## amorphous SiO2 with 4.1 OH per nm², etch step (*O)3SiCl + HCl(g) + H2O(g) → (*O)2SiCl2 + *OH + H2O(g) (HCl breaking the Si-O back bond, with H2O as the proton's relay), at the Si that starts bonded to O at 1.60, O at 1.62, O at 1.64 and Cl at 2.04 Å, whose 1.64 Å bond breaks, 1.45 nm² cell
transition-state theory on HSE06-D3(BJ)//r2SCAN+rVV10 with a CCSD(T) cluster correction results
remark: r2SCAN+rVV10 missed its lab check on barriers; one patch of a glass that a learned potential made; one site of one small amorphous model; the reference surface relaxed to a lower form; the surface is metastable, as it has a lower form
log₁₀ of the surface reaction rate constant k (s⁻¹) from the adsorbed state at 25 °C: -10.6
log₁₀ of the surface reaction rate constant k (s⁻¹) from the adsorbed state at 250 °C: -1.2
log₁₀ of the surface reaction rate constant k (s⁻¹) from the adsorbed state at 600 °C: 3.8

## surface reaction cyclo[CH(O)CHCH2CH2CHCH](ads) → chd(ads) + O(ads) on Ir(211), chd: 1,3-cyclohexadiene
RPBE//rev-vdW-DF2 results
remark: not checked against measurements
reaction energy with each species adsorbed separately: -1.63 eV